Relaxed structures from a DFT study of the gas-phase ligand exchange HfF4 + SnCl4 → HfClF3 + SnCl3F

They can include metastable forms and fragments. Learned potentials proposed many of the starting structures.

An intermediate (4 Cl, 4 F, 1 Hf and 1 Sn atoms, singlet), relaxed in ωB97X-D3(BJ):
10
pbc="F F F"
Hf 0.331 -1.84 0.276
F -1.248 -2.558 1.053
F 0.168 -0.375 -1.062
F 0.826 -3.204 -0.945
F 1.812 -1.808 1.467
Sn -0.335 1.835 -0.311
Cl -2.062 1.53 -1.752
Cl -0.85 3.804 0.743
Cl 1.779 2.167 -1.071
Cl -0.422 0.449 1.602

An intermediate (4 Cl, 4 F, 1 Hf and 1 Sn atoms, singlet), relaxed in ωB97X-D3(BJ):
10
pbc="F F F"
Hf 1.142 -1.059 1.022
F 2.291 -0.736 2.5
F 2.359 -1.784 -0.238
F -0.271 -0.757 -0.602
F -0.047 -2.344 1.751
Sn -1.124 1.036 -1.017
Cl 0.536 1.363 1.01
Cl 0.178 2.533 -2.127
Cl -2.303 0.048 -2.71
Cl -2.763 1.699 0.411
